{"compound": "AlB4N5", "space_group": "R3m", "method": "PET-MAD-S 1.6 (machine-learned potential)", "mean atomic volume [Å³/atom]": 6.8}
{"compound": "RuNb3O8", "space_group": "Immm", "system": "on the lattice of HfNb3O8", "method": "SCAN", "electronic density of states near the Fermi level (within about 0.4 eV) [states/eV per atom]": 0.269}
{"compound": "eta-Hf3N2", "space_group": "R-3m", "system": "+2% uniaxial strain along [0001]", "method": "PBEsol", "calculated electronic band gap [eV]": 0.00}
{"compound": "W₄Cr₂CN", "space_group": "No. 164", "method": "optB88-vdW", "remark": "doubtful: it includes the strain energy of another functional's geometry", "enthalpy of formation [eV/atom]": 0.16}